First-principles data

crystal & symmetry & case & functional & remark & result \\
\hline
Ti5MoRu4 & P4/mmm & - & MACE-MPA-0 (machine-learned potential) & - & arithmetic mean of the Voigt and Reuss shear moduli 89.05 GPa; E_VRH 233.9 GPa; elastic constant C11 384.7 GPa; elastic constant C12 129.1 GPa; elastic constant C13 114.6 GPa; elastic constant C33 395.2 GPa \\
(100)-oriented Ag5 Au4 In1 surface & #12 & 14.5 Å film & HSE & doubtful: it includes the strain energy of another functional's geometry & E_surf 0.96 J/m2 \\
Ba1 Pb3 & - & (0001) film, about 14 Å thick, with Sn for the outermost Pb & HSE & doubtful & electronic density of states near the Fermi level (within about 0.2 eV) 0.417 states/eV per atom \\
(110)-oriented Al2 Ni2 Pt1 Ru1 surface & #99 & 7.9 Å film & PET-OMat-S (machine-learned potential) & - & E_surf 1.80 J/m2 \\